Calculations on trigonal AgHgVF6 [P-31c, No. 163] with PBE+U yield a calculated gap between filled and empty bands at the mesh's k-points, which can be wider than the band gap (0 if under 0.1 eV) of 0.71 eV.
With SevenNet-l3i5 (machine-learned potential), we obtain for monoclinic Hf2NbVN4 [C2/m, No. 12] a volume of 11 Å³/atom.